Computed values

Formula	Space group	Case	Functional	Remark	Result
cobalt distannide	No. 140	Rh dopant on a Co site (Rh(Co)), 1 in 8	PBEsol	-	density of states within about 0.4 eV of the Fermi energy 0.521 states/eV per atom
Ga8Te5S3	No. 156	Sb dopant on a S site (Sb(S)) (site 2 of 3), 1 in 9	rVV10	-	substitution energy 1.27 eV
FeAl6Ge2	P-62m	(10-10) surface, 17.5 Å film	WC	-	computed E_gap 0.00 eV
NiSiP2	No. 156	Ge dopant on a Si site (Ge(Si)), 1 in 9	HSE06	doubtful: this method may have relaxed the cell to another structure than the given one	substitution energy 0.32 eV
MnFe6Co7	No. 10	Ag dopant on a Fe site (Ag(Fe)) (site 1 of 3), 16.7% Ag	HSE06	-	density of states within about 0.4 eV of the Fermi energy 0.306 states/eV per atom; spin polarization near E_F -26.88 %; total magnetization of the cell 31.57 μB; maximum spin magnetic moment on a single atom 3.721 μB
Ti2As	P31m	-	rev-vdW-DF2	-	density of states within about 0.4 eV of the Fermi energy 0.992 states/eV per atom
InGa4As2Sb3	No. 119	-	r2SCAN	doubtful: the gap is so narrow that the bands may be crossed or inverted	computed E_gap 0.11 eV
Zn3Ga5	No. 166	-	HISS	-	average volume per atom 17.0 A^3/atom
CaMgSbI	No. 166	-	MACE-MPA-0+D3(BJ) (machine-learned potential)	-	bulk modulus K 20 GPa
ScSb3Se4Te2	-	Cd substituting for Sb (site 3 of 3) in a sheet, 1 in 6	LAK	doubtful	work function Φ 6.00 eV
Mg6S5Se	No. 12	P dopant on a S site (P(S)) (site 2 of 3), 1 in 20	DSH	-	total magnetization of the cell 1 μB; maximum spin magnetic moment on a single atom 0.465 μB
Au5Sn2Sb2	C2/m	-	PBEsol	-	softest optical mode frequency at q = 0 (negative if unstable) 22.16 cm-1